- unsupported (010) nanosheet comprising 6 cationic layers of orthorhombic Pca21-HfO2, polar axis c, 2×1 cell, bare, doped with 2 Al for Hf and 1 O vacancy per 53 Å² cell, dopants in the second cation layer at the face with the higher vacuum level before doping: r²SCAN+rVV10 (remark: not checked against measurements) mean change on doping in the bond vectors of cation layer 1 (counted from the face with the higher vacuum level before doping) 0.35 Å, mean change on doping in the bond vectors of cation layer 2 (counted from the face with the higher vacuum level before doping) 0.45 Å, mean change on doping in the bond vectors of cation layer 3 (counted from the face with the higher vacuum level before doping) 0.12 Å, mean change on doping in the bond vectors of cation layer 4 (counted from the face with the higher vacuum level before doping) 0.03 Å, mean change on doping in the bond vectors of cation layer 5 (counted from the face with the higher vacuum level before doping) 0.01 Å, mean change on doping in the bond vectors of cation layer 6 (counted from the face with the higher vacuum level before doping) 0.00 Å
- unsupported (111) nanosheet comprising 6 cationic layers of orthorhombic Pca21-ZrO2, P ∥ c, 1×2 supercell of area 92 Å², 2 OH⁻/H⁺ adsorbate pairs on the +/− polar faces, 2 Y on Zr sites plus 1 V_O, dopants in the first cation layer at the + face: r²SCAN+rVV10 (remark: not checked against measurements) mean change on doping in the bond vectors of cation layer 1 (counted from the polarization's positive face) 0.33 Å, mean change on doping in the bond vectors of cation layer 2 (counted from the polarization's positive face) 0.07 Å, mean change on doping in the bond vectors of cation layer 3 (counted from the polarization's positive face) 0.02 Å, mean change on doping in the bond vectors of cation layer 4 (counted from the polarization's positive face) 0.00 Å, mean change on doping in the bond vectors of cation layer 5 (counted from the polarization's positive face) 0.00 Å, mean change on doping in the bond vectors of cation layer 6 (counted from the polarization's positive face) 0.00 Å
- unsupported (001) nanosheet comprising 6 cationic layers of orthorhombic Pca21-ZrO2, polarization axis c, 1×2 in-plane supercell with 2 H⁺ bound to the negatively poled face and 2 OH⁻ to the positively poled face, 1 Ti replacing Zr per 53 Å² in the latter's outermost cation layer: r²SCAN+rVV10 (remark: not checked against measurements) mean change on doping in the bond vectors of cation layer 1 (counted from the polarization's positive face) 0.10 Å, mean change on doping in the bond vectors of cation layer 2 (counted from the polarization's positive face) 0.04 Å, mean change on doping in the bond vectors of cation layer 3 (counted from the polarization's positive face) 0.01 Å, mean change on doping in the bond vectors of cation layer 4 (counted from the polarization's positive face) 0.01 Å, mean change on doping in the bond vectors of cation layer 5 (counted from the polarization's positive face) 0.00 Å, mean change on doping in the bond vectors of cation layer 6 (counted from the polarization's positive face) 0.00 Å
- a free-standing (001) film of 6 cation layers cut from monoclinic (P21/c) HfO2, 2×1 cell, bare, doped with 1 La for Hf and 1 interstitial H per 53 Å² cell, dopants in the outermost cation layer: r²SCAN+rVV10 (remark: not checked against measurements) mean change on doping in the bond vectors of cation layer 1 (counted from the face near the dopants) 0.35 Å, mean change on doping in the bond vectors of cation layer 2 (counted from the face near the dopants) 0.10 Å, mean change on doping in the bond vectors of cation layer 3 (counted from the face near the dopants) 0.04 Å, mean change on doping in the bond vectors of cation layer 4 (counted from the face near the dopants) 0.02 Å, mean change on doping in the bond vectors of cation layer 5 (counted from the face near the dopants) 0.01 Å, mean change on doping in the bond vectors of cation layer 6 (counted from the face near the dopants) 0.01 Å
- unsupported (100) nanosheet comprising 6 cationic layers of orthorhombic Pca21-HfO2, c is the polar axis, 1×2 cell, bare, 1 Nb substituting Hf plus 1 N substituting O per 51 Å² cell, in the outermost cation layer: r²SCAN+rVV10 (remark: not checked against measurements; the doped film is only metastable) mean change on doping in the bond vectors of cation layer 1 (counted from the face near the dopants) 0.10 Å, mean change on doping in the bond vectors of cation layer 2 (counted from the face near the dopants) 0.07 Å, mean change on doping in the bond vectors of cation layer 3 (counted from the face near the dopants) 0.02 Å, mean change on doping in the bond vectors of cation layer 4 (counted from the face near the dopants) 0.01 Å, mean change on doping in the bond vectors of cation layer 5 (counted from the face near the dopants) 0.01 Å, mean change on doping in the bond vectors of cation layer 6 (counted from the face near the dopants) 0.00 Å
- unsupported (110) slab of rutile TiO2 (space group P42/mnm) containing 6 cation layers, 2×1 cell with bare faces: 2 Nd substituted for Ti, 1 V_O, 38 Å² cell, dopant layer = 2nd cation layer from the surface: r²SCAN+rVV10 (remark: not checked against measurements) mean change on doping in the bond vectors of cation layer 1 (counted from the face near the dopants) 0.24 Å, mean change on doping in the bond vectors of cation layer 2 (counted from the face near the dopants) 1.11 Å, mean change on doping in the bond vectors of cation layer 3 (counted from the face near the dopants) 0.15 Å, mean change on doping in the bond vectors of cation layer 4 (counted from the face near the dopants) 0.04 Å, mean change on doping in the bond vectors of cation layer 5 (counted from the face near the dopants) 0.02 Å, mean change on doping in the bond vectors of cation layer 6 (counted from the face near the dopants) 0.01 Å
- unsupported (100) nanosheet comprising 6 cationic layers of orthorhombic Pca21-ZrO2, clean 1×2 slab, polar direction c, 1 V_O and 2 substitutional Lu on Zr sites per 51 Å² cell, dopants in cation layer 1 (surface): r²SCAN+rVV10 (remark: not checked against measurements; the doped film is only metastable) mean change on doping in the bond vectors of cation layer 1 (counted from the face near the dopants) 0.49 Å, mean change on doping in the bond vectors of cation layer 2 (counted from the face near the dopants) 0.13 Å, mean change on doping in the bond vectors of cation layer 3 (counted from the face near the dopants) 0.04 Å, mean change on doping in the bond vectors of cation layer 4 (counted from the face near the dopants) 0.02 Å, mean change on doping in the bond vectors of cation layer 5 (counted from the face near the dopants) 0.01 Å, mean change on doping in the bond vectors of cation layer 6 (counted from the face near the dopants) 0.01 Å
- free-standing HfO2 slab (parent phase: monoclinic P21/c, orientation: (001), cation layers: 6), 2×1 cell with bare faces: 2 Dy substituted for Hf, 1 V_O, 53 Å² cell, dopant layer = 2nd cation layer from the surface: r²SCAN+rVV10 (remark: not checked against measurements; includes a lasting rearrangement of the host) mean change on doping in the bond vectors of cation layer 1 (counted from the face near the dopants) 0.87 Å, mean change on doping in the bond vectors of cation layer 2 (counted from the face near the dopants) 0.70 Å, mean change on doping in the bond vectors of cation layer 3 (counted from the face near the dopants) 0.21 Å, mean change on doping in the bond vectors of cation layer 4 (counted from the face near the dopants) 0.09 Å, mean change on doping in the bond vectors of cation layer 5 (counted from the face near the dopants) 0.05 Å, mean change on doping in the bond vectors of cation layer 6 (counted from the face near the dopants) 0.03 Å
- unsupported (001) nanosheet comprising 6 cationic layers of orthorhombic Pca21-Hf0.5Zr0.5O2, polarization along c, alternating Hf and Zr planes, 1×2 surface cell, 2 × (OH⁻ on +P, H⁺ on −P), 2 In on Hf sites and 1 O vacancy per 53 Å² cell, dopants in the surface cation layer on the +P side: r²SCAN+rVV10 (remark: not checked against measurements; includes a lasting rearrangement of the host) mean change on doping in the bond vectors of cation layer 1 (counted from the polarization's positive face) 0.49 Å, mean change on doping in the bond vectors of cation layer 2 (counted from the polarization's positive face) 0.12 Å, mean change on doping in the bond vectors of cation layer 3 (counted from the polarization's positive face) 0.05 Å, mean change on doping in the bond vectors of cation layer 4 (counted from the polarization's positive face) 0.02 Å, mean change on doping in the bond vectors of cation layer 5 (counted from the polarization's positive face) 0.01 Å, mean change on doping in the bond vectors of cation layer 6 (counted from the polarization's positive face) 0.00 Å
- a free-standing (001) film of 6 cation layers cut from polar orthorhombic (Pca21) ZrO2, polar axis c, 1×2 cell, with 2 × (OH⁻ added on the positive face and H⁺ added on the negative face), doped with 2 N for O and 1 O vacancy per 53 Å² cell, dopants in the middle layers: r²SCAN+rVV10 (remark: not checked against measurements; the doped film is only metastable) mean change on doping in the bond vectors of cation layer 1 (counted from the polarization's positive face) 0.05 Å, mean change on doping in the bond vectors of cation layer 2 (counted from the polarization's positive face) 0.06 Å, mean change on doping in the bond vectors of cation layer 3 (counted from the polarization's positive face) 0.11 Å, mean change on doping in the bond vectors of cation layer 4 (counted from the polarization's positive face) 0.26 Å, mean change on doping in the bond vectors of cation layer 5 (counted from the polarization's positive face) 0.41 Å, mean change on doping in the bond vectors of cation layer 6 (counted from the polarization's positive face) 0.36 Å
- unsupported (100) nanosheet comprising 6 cationic layers of orthorhombic Pca21-ZrO2, clean 1×2 slab, polar direction c, 1 V_O and 2 substitutional Ga on Zr sites per 51 Å² cell, dopants in cation layer 1 (surface): r²SCAN+rVV10 (remark: not checked against measurements; the doped film is only metastable) mean change on doping in the bond vectors of cation layer 1 (counted from the face near the dopants) 0.63 Å, mean change on doping in the bond vectors of cation layer 2 (counted from the face near the dopants) 0.14 Å, mean change on doping in the bond vectors of cation layer 3 (counted from the face near the dopants) 0.05 Å, mean change on doping in the bond vectors of cation layer 4 (counted from the face near the dopants) 0.01 Å, mean change on doping in the bond vectors of cation layer 5 (counted from the face near the dopants) 0.01 Å, mean change on doping in the bond vectors of cation layer 6 (counted from the face near the dopants) 0.00 Å